DFT results

formula & symmetry & system & method & result \\
\hline
NbTaO$_{5}$ & Pmc2$_{1}$ & biaxially strained by +3% in the (010) plane, cell otherwise fixed & DFT (r2SCAN) & mean nearest-neighbor separation 1.858 Å; shortest O nearest-neighbour distance 1.793 Å; maximum distance from O to its first-shell neighbors 1.937 Å \\
Pt$_{2}$Sn$_{2}$S$_{7}$Se & Cm & - & PBE+D3(BJ) & average volume per atom 21 Å^3/atom \\